Calculated properties

formula, symmetry, case, method, theoretical electronic band gap [eV], experiment
Cu4AlGa2BS8, C2, "-1.5% biaxial strain in the (001) plane, other dimensions held", r2SCAN meta-GGA, 1.98, -
Cd2SrAs2, P-3m1, -, GW (G0W0@PBE), 0.61, -
PdCuTi, P6/mmm, -, TM, 0.00, -
TaCsSb2O8, C2/m, lattice parameters set to CsTaAs2O8 values, DFT (PBEsol), 2.43, -
Au2SnSb2, R-3m, +1.5% biaxial strain in the (0001) plane, HSE06 hybrid DFT, 0.00, -
MoLi2K2O4, C2/m, -, HSE06 hybrid DFT, 1.31, -
RhNaCs2F6, Fm-3m, -, DD-r²SCANH, 7.48, -
Pb2Hg3CdSi2P8, C2, -, HSE06 hybrid DFT, 0.00, -
Zr3O, P6322, "(11-20) biaxial strain, ε = +3%", BEEF-vdW, 0.00, -
GeSi5, C222, "(001) biaxial strain, ε = -1.5%", rSCAN, 0.49, -
SnIn2Se4, R3m, R3m order with 10% unlike pairs, r²SCAN+rVV10, 0.00, -
2H delafossite CuYO2, -, "+2.4% equibiaxial strain in (10-10), other strain components zero", r2SCAN meta-GGA, 2.76, unstrained CuYO2 (phase not stated): optical gap = 3.5 eV
SnPb5S5Se, Pm, uniaxially strained by +2% along [100], HSE06 hybrid DFT, 0.81, -
InScAu2S4, P2221, lattice parameters set to Ag2ScInS4 values, sX-LDA, 1.95, -
TlLiHgTe2, I-4m2, -, LC-ωPBE, 5.22, -
GaRhCr3V3, R3, -, DFT (PBEsol), 0.00, -
β-uranium disilicide, -, "(10-10) biaxial strain, ε = +2%", HSE06 hybrid DFT, 0.00, -
C6H12O6Re2S2, P-1, under 2 GPa pressure, HSE06 hybrid DFT, 3.16, -
TeSe3O8, C2, -, HSE06 hybrid DFT, 3.88, -
Ga2In3As5, I-4m2, lattice parameters set to In3Ga2Sb5 values, HSE06 hybrid DFT, 0.00, -
PdCaPO6, P312, -, r2SCAN meta-GGA, 0.00, -
Ta2PtS4Se2, C2/m, uniaxially strained by -1.2% along [010], r²SCAN+D3(BJ), 0.00, -
ZnHg2MgTe4, I-4, lattice parameters set to CdHg2ZnTe4 values, sX-LDA, 1.10, -
ZnSe, P63mc, started as P63mc (form 1), RS-DDH, 2.46, ZnSe (F-43m): band gap = 2.7 eV (p-type)
Cu2Ni9Fe, P4/mmm, uniaxially strained by +1.2% along [001], r2SCAN meta-GGA, 0.00, -
Sn2TiIn3O6, C2/m, ordered C2/m structure with 67% unlike-atom pairs, DFT (PBEsol), 0.00, -
MnZn2WO6, P1, spins parallel, r2SCAN meta-GGA, 1.00, -
Hg6Mg2S5Se3, P3m1, "+2.4% equibiaxial strain in (11-20), other strain components zero", HSE06 hybrid DFT, 0.29, -
Pd4Zr3Sb4, I-42m, -, PBEsol+DMFT, 0.62, -
Zn3Mg4O7, R-3m, -, HSEsol, 4.15, -
PbNiCe, P63/mmc, -, HSE06 hybrid DFT, 0.39, -
Cd2MgF6, P-31m, -, HSE06 hybrid DFT, 5.80, -